Simulation summary

At the DFT (r2SCAN) level, EuRuSn3 (Pm-3n) shows a site moments (Ru) of -0.16 μB.